DFT results

Calculations on In2GeSe (I-42d) (at 600 K) with r2SCAN+rVV10 yield a lattice thermal conductivity along the a axis of 2.8 W m⁻¹ K⁻¹, a LTC along the b-axis of 2.8 W m⁻¹ K⁻¹ and a lattice thermal conductivity along [001] of 2.7 W m⁻¹ K⁻¹.
With r2SCAN, we obtain for Rb₂SnO₂ (P2₁2₁2₁, #19) (absolute temperature 300 K) a lattice contribution to the thermal conductivity of 0.76 W m⁻¹ K⁻¹, a lattice thermal conductivity without isotope scattering of 0.77 W m⁻¹ K⁻¹, a lattice thermal conductivity at a crystallite size of 100 nm of 0.67 W m⁻¹ K⁻¹, a thermal diffusivity α (lattice only) of 0.50 mm²/s, an isochoric volumetric heat capacity of 1.52 MJ/(m³ K) and a heat-capacity-weighted phonon–phonon linewidth in per cent of frequency of 5.2.
With r2SCAN+U, we obtain for Sr₃ZnCoO₆ (C2/c, #15) (absolute temperature 300 K) a lattice thermal conductivity along the a axis of 4.2 W m⁻¹ K⁻¹, a LTC along the b-axis of 3.4 W m⁻¹ K⁻¹ and a lattice thermal conductivity along [001] of 3.8 W m⁻¹ K⁻¹.
With r2SCAN+rVV10, we obtain for Sr₃Ge₂P₄ (P2₁/c, #14) (absolute temperature 300 K) a lattice thermal conductivity along the a axis of 4.4 W m⁻¹ K⁻¹, a LTC along the b-axis of 4.0 W m⁻¹ K⁻¹ and a lattice thermal conductivity along [001] of 5.2 W m⁻¹ K⁻¹.
Calculations on Ba₃CoScO₆ (R-3c, #167) (absolute temperature 300 K) with r2SCAN+U yield a lattice contribution to the thermal conductivity of 7.5 W m⁻¹ K⁻¹, a lattice thermal conductivity without isotope scattering of 7.5 W m⁻¹ K⁻¹, a lattice thermal conductivity at a crystallite size of 100 nm of 5.2 W m⁻¹ K⁻¹, a thermal diffusivity α (lattice only) of 3.3 mm²/s, an isochoric volumetric heat capacity of 2.30 MJ/(m³ K) and a heat-capacity-weighted phonon–phonon linewidth in per cent of frequency of 1.6.
With r2SCAN+U, we obtain for Co3Cr4(PO4)6 (P-1) (at 600 K) a lattice contribution to the thermal conductivity of 3.2 W m⁻¹ K⁻¹, a lattice thermal conductivity without isotope scattering of 3.2 W m⁻¹ K⁻¹, a lattice thermal conductivity at a crystallite size of 100 nm of 2.6 W m⁻¹ K⁻¹, a thermal diffusivity α (lattice only) of 0.97 mm²/s, an isochoric volumetric heat capacity of 3.31 MJ/(m³ K) and a heat-capacity-weighted phonon–phonon linewidth in per cent of frequency of 3.0.
Calculations on CsCd₄As₃ (P4/mmm, #123) (absolute temperature 300 K) with r2SCAN+rVV10 yield a lattice contribution to the thermal conductivity of 1.1 W m⁻¹ K⁻¹, a lattice thermal conductivity without isotope scattering of 1.1 W m⁻¹ K⁻¹, a lattice thermal conductivity at a crystallite size of 100 nm of 0.88 W m⁻¹ K⁻¹, a thermal diffusivity α (lattice only) of 0.75 mm²/s, an isochoric volumetric heat capacity of 1.48 MJ/(m³ K) and a heat-capacity-weighted phonon–phonon linewidth in per cent of frequency of 5.0.
With r2SCAN, we obtain for Sr3CaMn2O5S2 (I-4m2) (at 300 K) a lattice thermal conductivity along the a axis of 5.2 W m⁻¹ K⁻¹, a LTC along the b-axis of 5.2 W m⁻¹ K⁻¹ and a lattice thermal conductivity along [001] of 1.8 W m⁻¹ K⁻¹.
With r2SCAN, we obtain for NaSr₃BiO₆ (R-3c, #167) (absolute temperature 600 K) a lattice thermal conductivity along the a axis of 1.9 W m⁻¹ K⁻¹, a LTC along the b-axis of 1.9 W m⁻¹ K⁻¹ and a lattice thermal conductivity along [001] of 2.1 W m⁻¹ K⁻¹.
Calculations on Zn2Ge3O8 (C2/m) (at 300 K) with r2SCAN yield a lattice contribution to the thermal conductivity of 11 W m⁻¹ K⁻¹, a lattice thermal conductivity without isotope scattering of 11 W m⁻¹ K⁻¹, a lattice thermal conductivity at a crystallite size of 100 nm of 6.2 W m⁻¹ K⁻¹, a thermal diffusivity α (lattice only) of 3.7 mm²/s, an isochoric volumetric heat capacity of 2.90 MJ/(m³ K) and a heat-capacity-weighted phonon–phonon linewidth in per cent of frequency of 2.0.
Calculations on SrMg₂As₂ (P-3m1, #164) (absolute temperature 600 K) with r2SCAN+rVV10 yield a lattice contribution to the thermal conductivity of 4.0 W m⁻¹ K⁻¹, a lattice thermal conductivity without isotope scattering of 4.0 W m⁻¹ K⁻¹, a lattice thermal conductivity at a crystallite size of 100 nm of 3.1 W m⁻¹ K⁻¹, a thermal diffusivity α (lattice only) of 2.5 mm²/s, an isochoric volumetric heat capacity of 1.64 MJ/(m³ K) and a heat-capacity-weighted phonon–phonon linewidth in per cent of frequency of 2.1.
With r2SCAN+U, we obtain for Ca₃MgMnO₆ (R-3c, #167) (absolute temperature 600 K) a lattice thermal conductivity along the a axis of 3.2 W m⁻¹ K⁻¹, a LTC along the b-axis of 3.2 W m⁻¹ K⁻¹ and a lattice thermal conductivity along [001] of 5.1 W m⁻¹ K⁻¹.